## BaIn₄Se₇ (space group Pmn2₁), (0 1 0) slab
r²SCAN+rVV10 results
remark: perhaps lowered by a distortion
E_surf: 0.51 J m⁻²

## TaSBr (space group F-43m)
r²SCAN results
volume: 22.6 Å³ per atom